First-principles data

crystal	system	functional	remark	result
pristine (0001) facet of α-phase Al$_2$O$_3$	surface Al atom (bonded to 3 O, and to C of the adsorbate; 0.4 Å above the adsorbate-free surface's top heavy atom) beside intact adsorbed GaEt3, surface coverage 0.73 nm⁻²	r2SCAN ΔSCF on r2SCAN+rVV10 geometries	its lab check passed, but had no case like this; its calibration, in a metal, may not carry over; at best metastable, as a reacted form is lower	Al 2p3/2 core ionization energy (relative to the vacuum level of the surface with no adsorbate, calibrated using one experimental peak) 78.37 eV
AlN(0001) with 0.75 ML NH$_2$ and 0.25 ML NH$_3$ together capping every top Al atom	surface Al atom (bonded to 3 N, and to F of the adsorbate; 1.9 Å below the adsorbate-free surface's top heavy atom) beside reacted HF (split into F (on Al) and H (on N)), surface coverage 1.00 nm⁻²	PBEsol ΔSCF on r2SCAN+rVV10 geometries	its lab check passed, but had no case like this; the slab has an unscreened polarization field; the slab's own field lowers the top's lines by roughly 0.55 eV against the substrate's; its calibration, in a metal, may not carry over; other products may be lower	Al 2p3/2 core ionization energy (relative to the vacuum level of the surface with no adsorbate, calibrated using one experimental peak) 77.30 eV
clean (111) surface of aluminum	surface Al atom (bonded to 9 Al, and to Cl and Mo of the adsorbate; 0.1 Å above the adsorbate-free surface's top heavy atom) beside the adsorbed product of the step MoOCl4 → MoOCl3* + Cl*, surface coverage 0.91 nm⁻²	PBEsol ΔSCF on r2SCAN+rVV10 geometries	its lab check passed, but had no case like this; the product may have lower forms	Al 2p3/2 core-electron binding energy (CEBE) from E$_F$ on a scale anchored to one measured line 72.86 eV; Al 2p3/2 CLS relative to the substrate component 0.21 eV
pristine NiAl(110)	surface Al atom (bonded to 6 Ni and 4 Al, and to Cl of the adsorbate; level with the adsorbate-free surface's top heavy atom; one of 2 alike) beside reacted SOCl2 (split into OS (on Al and Ni) and 2 × Cl (on Al and Ni)), surface coverage 1.08 nm⁻²	r2SCAN ΔSCF on r2SCAN+rVV10 geometries	its lab check passed, but had no case like this; its calibration, in a metal, may not carry over; other products may be lower	Al 2p3/2 core-electron binding energy (CEBE) from E$_F$ on a scale anchored to one measured line 72.58 eV
pristine RuAl(110)	surface Al atom (bonded to 6 Ru and 3 Al, and to Co of the adsorbate; level with the adsorbate-free surface's top heavy atom; one of 2 alike) beside intact adsorbed CoCp2, surface coverage 1.00 nm⁻²	RPBE ΔSCF on r2SCAN+rVV10 geometries	its lab check passed, but had no case like this; partly dissociated, with a bond stretched by over 18%; its calibration, in a metal, may not carry over; at best metastable, as a reacted form is lower	Al 2p3/2 core-electron binding energy (CEBE) from E$_F$ on a scale anchored to one measured line 72.15 eV